DFT results

When Sc6IrCo5 in Cmmm is calculated with vdW-DF-cx, the magnetic moment is 0.04 μB/atom.